Computed values

We ran DFT (r2SCAN) on lutetium-doped GaN, hexagonal BN-like polymorph with planarity enforced, 8.33% cation-site doping (fully relaxed, single Ga44Lu4N48 SQS) (remark: the same calculation in HSE06 missed its lab check) and found that its theoretical band gap (counting any defect levels) is 1.8 eV.
When polar orthorhombic (Pca21) HfO2 with Ti on 12.5% of the cation sites ((001) film at 0% biaxial strain, one quasi-random Hf28Ti4O64 cell, single domain, axis 1 the long one and 3 along the polarization as counted from fluorite) is calculated with r²SCAN+rVV10 (remark: not checked against measurements), the elastic constant C44 is 92 GPa, the elastic constant C55 is 86 GPa and the elastic constant C66 is 133 GPa.